DFT results

Compound & Symmetry & System & Method & Surface energy relative to the bulk and H2 molecules [J/m²] \\
\hline
ordered Si$_{0.5}$Ge$_{0.5}$(100) surface & Pmma, #51 & 5.9 Å film, hydrogen-capped & GGA-PBE & 0.230 \\
3C-SiC(110) surface & F$\bar{4}$3m, #216 & 4.6 Å film, hydrogen-capped & GGA-PBE & -0.112 \\
hexagonal-diamond Ge & P63/mmc & (11-20) surface, 6.1 Å film, hydrogen-capped & GGA-PBE & 0.321 \\
diamond cubic Si(001) surface & Fd$\bar{3}$m, #227 & 9.5 Å film, hydrogen-capped & GGA-PBEsol & 0.461 \\
zincblende Sn$_{0.5}$Ge$_{0.5}$(110) surface & - & 11.0 Å film, hydrogen-capped & GGA-PBE & 0.416 \\
Ge3 Si1 Sn2(11$\bar{2}$0) surface & P3m1, #156 & 4.2 Å film, hydrogen-capped & MACE-MPA-0 (machine-learned potential) & 0.225 \\
Ge2 Si1(001) surface & C2/c, #15 & 9.7 Å film, hydrogen-capped & PET-MAD-S 1.6 (machine-learned potential) & 0.306 \\